Calculated properties

amorphous InGaZnO4 (cooled at 3 K/ps), O atom (neighbours Ga at 1.84 Å (which has 4 O), Zn at 1.94 Å (4 O), In at 2.14 Å (6 O); 3.08 Å from the defect) at an O vacancy (charge +2; the missing O was bonded to 1 Ga and 2 Zn; nearest metals Ga at 2.0 Å, Zn at 2.1 Å, Zn at 2.7 Å, Ga at 3.1 Å and Ga at 3.1 Å) / r2SCAN (remark: not checked against measurements; a learned potential made the glass; the structure isn't a minimum in HSE06; includes a lasting rearrangement of the glass; without the cell's charged background, about 0.2 eV higher per unit of positive charge; with the core hole its sign may differ) / initial-state O 1s binding energy relative to the average for oxygen in the defect-free film -0.19 eV / change in the atom's initial-state O 1s binding energy on introducing the defect -0.47 eV
P63mc phase of GaN incorporating 1.2×10²¹ Si atoms per cm³ in place of 2.78% of its N atoms, neutral dopants in a periodic supercell, undoped r2SCAN lattice parameters, without SOC / r2SCAN (remark: not checked against measurements; the valence band edge is ill-defined) / dopant-induced shift ΔE of the lowest-lying sublevel of the majority-spin valence-band edge -0.135 eV / majority-spin VB edge spectral weight in the lowest split component 73 % / dopant-induced shift ΔE of the second-lowest sublevel of the majority-spin valence-band edge 0.959 eV / 2nd-lowest Ev sublevel spectral weight (majority spin) 20 %
reaction CH4* → CH3* + H* on Al-terminated RuAl(100) precovered with 7.4 CH3 per nm², surface cell area 1.07 nm² / harmonic transition-state theory on RPBE//rev-vdW-DF2 (remark: the layer rearranges into a higher form than its reference, and a lower one may exist) / log10 k_fwd (s⁻¹) at 200 °C -15.7 / log10 k_fwd (s⁻¹) at 300 °C -11.3 / log10 k_fwd (s⁻¹) at 400 °C -8.2 / log10 of the reverse rate constant in s⁻¹ at 300 °C, per site at unit coverages 4.1 / log10(reaction probability per collision from the gas) at 300 °C, site blocking by the layer ignored -24.3
[Cu(C2H4N4)(H2O)5]²⁺(aq), octahedral, doublet, ligand bound by 1 ring N, protonated at ring N; ligand, in any protonation state: 3-amino-1,2,4-triazole / B3LYP-D4/C-PCM with no outer waters / max. harmonic vib. freq. 3843 cm^-1
a free-standing (101) film of 5 cation layers cut from anatase (I41/amd) TiO2, bare / one-shot HSE06 on r2SCAN+rVV10 orbitals and geometries (remark: not checked against measurements; one-shot gaps come out too wide in this compound; the k-mesh can miss a band edge) / electron affinity E_vac − EC (bulk EC, avg. of both faces) 4.38 eV
gas-phase addition of HCHO to OsO4 to form OsO2(HCOO)(OH) / transition-state theory with Eckart tunneling on ωB97M-V//ωB97X-D3(BJ) (remark: not checked against measurements; may be far slower at low pressure) / log10 of the high-pressure-limit rate constant (cm³ molecule⁻¹ s⁻¹) at 100 °C -28.0 / log10 of the high-pressure-limit rate constant (cm³ molecule⁻¹ s⁻¹) at 200 °C -24.9 / log10 of the high-pressure-limit rate constant (cm³ molecule⁻¹ s⁻¹) at 300 °C -22.8 / log10 of the high-pressure-limit rate constant (cm³ molecule⁻¹ s⁻¹) at 400 °C -21.3
polar orthorhombic (Pca21) HfO2 with Sc on 3.12% of the cation sites and H on 1.56% of the anion sites, unstressed, one Hf31ScO63H special quasi-random structure, single-domain, long axis labelled 1, positive 3 along the polarization relative to the fluorite parent phase / r2SCAN+rVV10 (remark: not checked against measurements) / stress-form piezoelectric constant (e33) -1.32 C/m2 / stress-form piezoelectric constant (e31) -1.51 C/m2 / stress-form piezoelectric constant (e32) -1.42 C/m2 / stress-form piezoelectric constant (e15) -0.23 C/m2 / stress-form piezoelectric constant (e24) 0.60 C/m2
SiFI2 adsorbed on Si-terminated Mo3Si(110) / RPBE//rev-vdW-DF2 (remark: the same calculation in rev-vdW-DF2 missed its lab check) / formation energy w.r.t. HF(g) + SiH4(g) + HI(g) + H2(g) -3.27 eV
amorphous Si3N4 surface with 4.3 F atoms and 4.3 NH groups per nm², reaction HfCl4 → HfCl3* + Cl* (opening one of the surface's Si-N bonds), 1.16 nm² supercell / optB88-vdW//r2SCAN+rVV10 (remark: r2SCAN+rVV10 missed its lab check on barriers; its edge-sharing tetrahedra may be unusually reactive; one patch of a glass that a learned potential made; the saddle covers only part of the step; the slab has a lower form) / surface reaction barrier starting from the adsorbed state 1.18 eV / ΔETS (vs. separated reactants) 0.19 eV
pristine ruthenium (0001) substrate, C atom (in C13H17HfO; bonded to H, 2 C and Hf; one of 6 alike) of reacted Hf(MeCp)2Me(OMe) (split into C13H17HfO (on Ru) and CH3 (on Ru)), at a coverage of 0.63/nm² / r2SCAN ΔSCF on r2SCAN+rVV10 geometries (remark: its lab check passed, but had no case like this; other products may be lower; a charge-transfer final state, so the main line may lie higher) / binding energy of the C 1s photoemission line (zero at the Fermi level, calibrated using one measured line) 284.67 eV
one Pd atom on free-standing pristine monolayer 1T-PtS2, where it lands, in a periodic sheet of 48 atoms / HSE06+rVV10 on r2SCAN+rVV10 geometries / energy of the highest occupied state referenced to the atom-side vacuum level -6.05 eV / ε_LUMO relative to E_vac on the atom's side -4.43 eV
K single atom on defective free-standing 1H-WSe2 monolayer with a four-atom vacancy (1 W + 3 neighbouring Se) cut from the upper side, relaxed adsorption geometry, approach from above, periodic sheet of 77 atoms / HSE06+rVV10 on r2SCAN+rVV10 geometries / energy of the highest occupied state referenced to the atom-side vacuum level -4.57 eV / ε_LUMO relative to E_vac on the atom's side -3.80 eV
the reaction cyclo[CH2CH2CH2CH2CH2CH2]* → cyclo[CH2CH2CH2CH2CH2CH]* + H* on Mo(110) / RPBE//rev-vdW-DF2 (remark: not checked against measurements) / ΔEr (each adsorbed species calculated separately) -0.13 eV
a-InGaZnO (In:Ga:Zn = 4:1:1) with one O atom replaced by N, site mean / HSE06 (relaxed in HSE06) (remark: a learned potential made the glass; not checked against measurements, and a related check on crystals missed) / trap depth Ec − Et (0/-1) 0.45 eV / trap level Et − Ev (0/-1) 1.84 eV
entrance-channel complex of the gas-phase AlCl3 + Al(CH3)3 → Al(CH3)Cl2 + Al(CH3)2Cl exchange reaction, singlet spin state / ωB97X-D3(BJ) / entropy change from the isolated reactants at 298 K and 1 bar -147.5 J/(mol K) / Hirshfeld fragment charge (first reactant) -0.32 e
gas-phase reaction MoO2Br2 + cyclo[NHSiH2NHSiH2] → MoO2(cyclo[NSiH2NHSiH2])Br + HBr, second reactant: a molecular model of a silazane ring of two Si; surface modeled: silicon nitride / PW6B95-D3(BJ)//ωB97X-D3(BJ) (remark: not checked against measurements; a structure keeps a stray imaginary mode) / Δ‡H at 298 K (singlet PES, referenced to separated reactants) 51.6 kJ/mol